Simulation summary

## BaAg2Al in R-3m
r2SCAN meta-GGA results
imaginary part of the dielectric constant due to interband transitions at 3 eV: 3.8
imaginary part of the dielectric constant due to interband transitions at 5 eV: 3.5

## Hf2TiC3 in Pnma
r2SCAN meta-GGA results
imaginary part of the dielectric constant due to interband transitions at 0.5 eV: 30
imaginary part of the dielectric constant due to interband transitions at 0.75 eV: 32
imaginary part of the dielectric constant due to interband transitions at 1 eV: 25
imaginary part of the dielectric constant due to interband transitions at 1.25 eV: 21
imaginary part of the dielectric constant due to interband transitions at 1.5 eV: 18
imaginary part of the dielectric constant due to interband transitions at 2 eV: 15

## Sr2Cu4Zn5 in C2/m
r2SCAN meta-GGA results
imaginary part of the dielectric constant due to interband transitions at 3 eV: 5.5
imaginary part of the dielectric constant due to interband transitions at 5 eV: 3.8

## Pt4PdSr2Ge3 in P-4m2, No. 115
r2SCAN meta-GGA results
imaginary part of the dielectric constant due to interband transitions at 3 eV: 8.9
imaginary part of the dielectric constant due to interband transitions at 5 eV: 5.6

## Al3AuMg3Si2 in P-62m, No. 189
r2SCAN meta-GGA results
imaginary part of the dielectric constant due to interband transitions at 3 eV: 34
imaginary part of the dielectric constant due to interband transitions at 5 eV: 6.0

## Au2IrRhLa4 in P2/m, No. 10
r2SCAN meta-GGA results
imaginary part of the dielectric constant due to interband transitions at 0.5 eV: 52
imaginary part of the dielectric constant due to interband transitions at 0.75 eV: 18
imaginary part of the dielectric constant due to interband transitions at 1 eV: 17
imaginary part of the dielectric constant due to interband transitions at 1.25 eV: 24
imaginary part of the dielectric constant due to interband transitions at 1.5 eV: 28
imaginary part of the dielectric constant due to interband transitions at 2 eV: 17

## SnFeSr2O6 in P4/mmm, No. 123
r²SCAN+U results
imaginary part of the dielectric constant due to interband transitions at 0.5 eV: 0.31
imaginary part of the dielectric constant due to interband transitions at 0.75 eV: 1.5
imaginary part of the dielectric constant due to interband transitions at 1 eV: 3.6
imaginary part of the dielectric constant due to interband transitions at 1.25 eV: 2.8
imaginary part of the dielectric constant due to interband transitions at 1.5 eV: 2.9
imaginary part of the dielectric constant due to interband transitions at 2 eV: 1.7

## AuNiTi in I4mm, No. 107
r2SCAN meta-GGA results
imaginary part of the dielectric constant due to interband transitions at 0.5 eV: 2.9
imaginary part of the dielectric constant due to interband transitions at 0.75 eV: 20
imaginary part of the dielectric constant due to interband transitions at 1 eV: 18
imaginary part of the dielectric constant due to interband transitions at 1.25 eV: 10
imaginary part of the dielectric constant due to interband transitions at 1.5 eV: 20
imaginary part of the dielectric constant due to interband transitions at 2 eV: 20

## Rh3Sr3P in C2/m, No. 12
r2SCAN meta-GGA results
imaginary part of the dielectric constant due to interband transitions at 3 eV: 10
imaginary part of the dielectric constant due to interband transitions at 5 eV: 4.3

## Sc8P3NSe3 in R-3m
r2SCAN meta-GGA results
imaginary part of the dielectric constant due to interband transitions at 0.5 eV: 33
imaginary part of the dielectric constant due to interband transitions at 0.75 eV: 9.0
imaginary part of the dielectric constant due to interband transitions at 1 eV: 13
imaginary part of the dielectric constant due to interband transitions at 1.25 eV: 11
imaginary part of the dielectric constant due to interband transitions at 1.5 eV: 8.5
imaginary part of the dielectric constant due to interband transitions at 2 eV: 6.6

## AuPd2Mg2Sc5 in P4/mbm, No. 127
r2SCAN meta-GGA results
imaginary part of the dielectric constant due to interband transitions at 0.5 eV: 78
imaginary part of the dielectric constant due to interband transitions at 0.75 eV: 57
imaginary part of the dielectric constant due to interband transitions at 1 eV: 37
imaginary part of the dielectric constant due to interband transitions at 1.25 eV: 22
imaginary part of the dielectric constant due to interband transitions at 1.5 eV: 18
imaginary part of the dielectric constant due to interband transitions at 2 eV: 16

## CoMnGe in P-62m, No. 189
r2SCAN meta-GGA results
imaginary part of the dielectric constant due to interband transitions at 3 eV: 14
imaginary part of the dielectric constant due to interband transitions at 5 eV: 9.3

## ZnRuBa2N in P4/mmm, No. 123
r²SCAN+rVV10 results
imaginary part of the dielectric constant due to interband transitions at 0.5 eV: 4.4
imaginary part of the dielectric constant due to interband transitions at 0.75 eV: 14
imaginary part of the dielectric constant due to interband transitions at 1 eV: 26
imaginary part of the dielectric constant due to interband transitions at 1.25 eV: 29
imaginary part of the dielectric constant due to interband transitions at 1.5 eV: 22
imaginary part of the dielectric constant due to interband transitions at 2 eV: 11

## Pt4Sr2GeAs3 in P-4m2, No. 115
r2SCAN meta-GGA results
imaginary part of the dielectric constant due to interband transitions at 0.5 eV: 62
imaginary part of the dielectric constant due to interband transitions at 0.75 eV: 29
imaginary part of the dielectric constant due to interband transitions at 1 eV: 28
imaginary part of the dielectric constant due to interband transitions at 1.25 eV: 20
imaginary part of the dielectric constant due to interband transitions at 1.5 eV: 17
imaginary part of the dielectric constant due to interband transitions at 2 eV: 12

## V3Ta2B6 in Cmmm, No. 65
r2SCAN meta-GGA results
imaginary part of the dielectric constant due to interband transitions at 0.5 eV: 65
imaginary part of the dielectric constant due to interband transitions at 0.75 eV: 35
imaginary part of the dielectric constant due to interband transitions at 1 eV: 35
imaginary part of the dielectric constant due to interband transitions at 1.25 eV: 34
imaginary part of the dielectric constant due to interband transitions at 1.5 eV: 28
imaginary part of the dielectric constant due to interband transitions at 2 eV: 20

## Rh2YCa in P4/mmm, No. 123
r2SCAN meta-GGA results
imaginary part of the dielectric constant due to interband transitions at 3 eV: 7.3
imaginary part of the dielectric constant due to interband transitions at 5 eV: 10

## SnGa3Sr in Imm2, No. 44
r2SCAN meta-GGA results
imaginary part of the dielectric constant due to interband transitions at 3 eV: 20
imaginary part of the dielectric constant due to interband transitions at 5 eV: 4.9

## HfTe in P4/nmm, No. 129
r²SCAN+rVV10 results
imaginary part of the dielectric constant due to interband transitions at 3 eV: 13
imaginary part of the dielectric constant due to interband transitions at 5 eV: 11

## Cu4La3As4O2 in I4/mmm, No. 139
r2SCAN meta-GGA results
imaginary part of the dielectric constant due to interband transitions at 3 eV: 12
imaginary part of the dielectric constant due to interband transitions at 5 eV: 6.4

## ZnNiCoGe in F-43m, No. 216
r2SCAN meta-GGA results
imaginary part of the dielectric constant due to interband transitions at 3 eV: 12
imaginary part of the dielectric constant due to interband transitions at 5 eV: 8.9

## Ni2RhZn4 in I4/mmm
r2SCAN meta-GGA results
imaginary part of the dielectric constant due to interband transitions at 0.5 eV: 47
imaginary part of the dielectric constant due to interband transitions at 0.75 eV: 26
imaginary part of the dielectric constant due to interband transitions at 1 eV: 32
imaginary part of the dielectric constant due to interband transitions at 1.25 eV: 36
imaginary part of the dielectric constant due to interband transitions at 1.5 eV: 27
imaginary part of the dielectric constant due to interband transitions at 2 eV: 17

## Sb2Se in Cmm2
r²SCAN+rVV10 results
imaginary part of the dielectric constant due to interband transitions at 0.5 eV: 92
imaginary part of the dielectric constant due to interband transitions at 0.75 eV: 56
imaginary part of the dielectric constant due to interband transitions at 1 eV: 37
imaginary part of the dielectric constant due to interband transitions at 1.25 eV: 26
imaginary part of the dielectric constant due to interband transitions at 1.5 eV: 22
imaginary part of the dielectric constant due to interband transitions at 2 eV: 26

## BaMo6Se8 in R-3
r2SCAN meta-GGA results
imaginary part of the dielectric constant due to interband transitions at 0.5 eV: 3.9
imaginary part of the dielectric constant due to interband transitions at 0.75 eV: 7.9
imaginary part of the dielectric constant due to interband transitions at 1 eV: 5.7
imaginary part of the dielectric constant due to interband transitions at 1.25 eV: 2.5
imaginary part of the dielectric constant due to interband transitions at 1.5 eV: 2.4
imaginary part of the dielectric constant due to interband transitions at 2 eV: 4.3

## CuNi4 in Immm, No. 71
r2SCAN meta-GGA results
imaginary part of the dielectric constant due to interband transitions at 0.5 eV: 95
imaginary part of the dielectric constant due to interband transitions at 0.75 eV: 62
imaginary part of the dielectric constant due to interband transitions at 1 eV: 37
imaginary part of the dielectric constant due to interband transitions at 1.25 eV: 31
imaginary part of the dielectric constant due to interband transitions at 1.5 eV: 25
imaginary part of the dielectric constant due to interband transitions at 2 eV: 19

## SnAuPdCa in F-43m, No. 216
r2SCAN meta-GGA results
imaginary part of the dielectric constant due to interband transitions at 0.5 eV: 47
imaginary part of the dielectric constant due to interband transitions at 0.75 eV: 39
imaginary part of the dielectric constant due to interband transitions at 1 eV: 22
imaginary part of the dielectric constant due to interband transitions at 1.25 eV: 19
imaginary part of the dielectric constant due to interband transitions at 1.5 eV: 35
imaginary part of the dielectric constant due to interband transitions at 2 eV: 10

## InPd2Y3 in P4/mmm, No. 123
r2SCAN meta-GGA results
imaginary part of the dielectric constant due to interband transitions at 3 eV: 8.7
imaginary part of the dielectric constant due to interband transitions at 5 eV: 8.9

## Ag6YGe2 in P4/mmm, No. 123
r2SCAN meta-GGA results
imaginary part of the dielectric constant due to interband transitions at 3 eV: 8.5
imaginary part of the dielectric constant due to interband transitions at 5 eV: 5.5

## AlSrBa2O in P4/mmm, No. 123
r²SCAN+rVV10 results
imaginary part of the dielectric constant due to interband transitions at 3 eV: 5.5
imaginary part of the dielectric constant due to interband transitions at 5 eV: 3.3

## PtIrSrGe2 in P4/nmm, No. 129
r2SCAN meta-GGA results
imaginary part of the dielectric constant due to interband transitions at 3 eV: 8.1
imaginary part of the dielectric constant due to interband transitions at 5 eV: 5.7

## PbPd2Sr2 in C2/c, No. 15
r2SCAN meta-GGA results
imaginary part of the dielectric constant due to interband transitions at 0.5 eV: 66
imaginary part of the dielectric constant due to interband transitions at 0.75 eV: 28
imaginary part of the dielectric constant due to interband transitions at 1 eV: 23
imaginary part of the dielectric constant due to interband transitions at 1.25 eV: 24
imaginary part of the dielectric constant due to interband transitions at 1.5 eV: 18
imaginary part of the dielectric constant due to interband transitions at 2 eV: 13

## Dy9Sb5O5 in P4/n
r2SCAN meta-GGA results
imaginary part of the dielectric constant due to interband transitions at 0.5 eV: 9.9
imaginary part of the dielectric constant due to interband transitions at 0.75 eV: 2.7
imaginary part of the dielectric constant due to interband transitions at 1 eV: 1.9
imaginary part of the dielectric constant due to interband transitions at 1.25 eV: 1.7
imaginary part of the dielectric constant due to interband transitions at 1.5 eV: 2.6
imaginary part of the dielectric constant due to interband transitions at 2 eV: 4.6

## RhOsEuSi2 in I-4m2, No. 119
r2SCAN meta-GGA results
imaginary part of the dielectric constant due to interband transitions at 0.5 eV: 45
imaginary part of the dielectric constant due to interband transitions at 0.75 eV: 35
imaginary part of the dielectric constant due to interband transitions at 1 eV: 18
imaginary part of the dielectric constant due to interband transitions at 1.25 eV: 15
imaginary part of the dielectric constant due to interband transitions at 1.5 eV: 16
imaginary part of the dielectric constant due to interband transitions at 2 eV: 15